Simulation summary

Within r²SCAN+rVV10, AlMeCl2 adsorbed on amorphous SiO2 with 4.1 OH per nm² (associative (non-dissociative) adsorption at 0.69 nm⁻²) (remark: one small patch, and a learned potential made the glass; the surface is metastable, as it has a lower form) is found to have an energy cost of deforming the surface to its adsorbed geometry of 0.49 eV, a molecular deformation energy on adsorption of 0.44 eV, an interaction energy between the deformed adsorbate and the deformed surface of -2.67 eV and a ΔE<sub>c</sub>,nl on adsorption (nonlocal dispersion term) of -0.21 eV.